DFT results

## BaSrGa2 in P21/m
DFT-PBEsol results
average volume per atom: 35.8 Å³/atom

## MnFe in #164
rev-vdW-DF2 results
remark: doubtful: it includes the strain energy of another functional's geometry
formation energy from the elements: 0.03 eV atom⁻¹

## ZrSi3C2Ge2 in Cm, at 1.5 GPa
DFT-r2SCAN results
average volume per atom: 14.8 Å³/atom

## Hf$_{3}$Ga$_{2}$ in #127, +3% equibiaxial strain in (001)
PET-OMAD-S (machine-learned potential) results
average volume per atom: 18.9 Å³/atom

## NbSn$_{3}$Se$_{6}$Te$_{2}$ in #156
PBEsol+DMFT results
largest paramagnetic-state d-shell local moment at long times: 0.378 μ_B
largest instantaneous d-electron local moment: 1.724 μ_B
quasi-particle mass in units of the bare band mass: 1.108

## ZnY2SiN4 in I-42m
SevenNet-0 (machine-learned potential) results
stiffness matrix element C44: 41.01 GPa
Poisson's ratio from the Hill-averaged bulk and shear moduli: 0.379
polycrystalline longitudinal elastic wave velocity v$_{l}$: 5.983 km/s
transverse wave speed c$_{T}$ in a polycrystalline solid: 2.645 km/s
elastic Debye temperature θ$_{D}$: 362.9 K

## Co$_{6}$PdNi in #25
DFT-r2SCAN results
average volume per atom: 11.3 Å³/atom

## In$_{2}$HfBr$_{2}$I$_{4}$ in #12
DFT-HSE06 results
remark: doubtful
conduction-band effective mass: 1.06 m0